DFT results

Mg2CdZnS2O2 in Pm was studied in DFT-LDA, where its formation energy equals -1.62 eV per atom.
Within RPBE, the (100) surface plane of Sn6Ge3PbSi2 in C2 (13.3 Å thick) is found to have a work function of 4.28 eV.
Within DFT-LDA, the (001) surface plane of cuprostibite (dicopper antimonide) (6.1 Å thick) is found to have a work function of 5.02 eV.
Within DFT-LDA, the (110) surface plane of B2 AgCd (7.0 Å thick) (remark: doubtful: it includes the strain energy of another functional's geometry) is found to have a surface energy of 1.05 J/m².
A 2D sheet of berndtite (tin disulfide) in P-3m1 (number of layers: 4) was studied in DFT-LDA, where its hole mass (harmonic mean over directions) equals 1.671 m_e.
Within HSE06@PBE, the (010) surface plane of Mg2ZnO3 in C2/m (9.1 Å thick) is found to have a calculated band gap of 3.13 eV.
Within PBE+D3, InAlGa2O6 in R3 (remark: doubtful: it includes the strain energy of another functional's geometry) is found to have a formation energy of -2.18 eV per atom.
Within DFT (PBE), Sc2Al in P63/mmc is found to have a volume of 21.3 Å³ per atom.
The (100) surface plane of TaMo in Cmmm (6.4 Å thick) was studied in SevenNet-0 (machine-learned potential), where its surface energy equals 2.89 J/m².
The (101) surface plane of cupric oxide (CuO) in P42/mmc (10.2 Å thick) was studied in rev-vdW-DF2, where its density of states within about 0.2 eV of the Fermi level equals 0.587 states/eV per atom.
Within hybrid DFT (HSE06), the (100) surface of Sr2Ca2Bi2O in Imm2 (9.6 Å film) is found to have a calculated smallest direct gap of 0.608 eV.
Neutral Ti on the Sr site in cubic strontium titanate (cell size N_atoms = 40) was studied in PBE+U (remark: doubtful), where its calculated widest gap near the Fermi level equals 1.423 eV. Experimentally, undoped SrTiO3 (cubic perovskite, Pm-3m) has a band gap of 3.25 eV.
A Si atom occupying a P lattice site (next to 1 Al and 3 In) in In2Al4P3As3 in Cm (Si doping level: 16.7%) was studied in DFT (PBEsol), where its calculated widest gap near the Fermi level equals 0.947 eV and its calculated gap between filled and empty levels equals 0.000 eV.
A neutral Sb interstitial in half-Heusler ScNiSb in F-43m (24-atom cell, from the pure elements) was studied in DFT (r2SCAN), where its formation energy equals 5.90 eV.
Within rev-vdW-DF2, a neutral Te vacancy (site 3 of 7) in ordered MoS0.25Te1.75 in P3m1 (supercell size: 36 atoms, reference: pure elements) is found to have a formation energy of 2.58 eV.
The (001) surface plane of Ni3Al4 in C2/m (18.6 Å thick) was studied in DFT (PBEsol), where its work function equals 4.80 eV.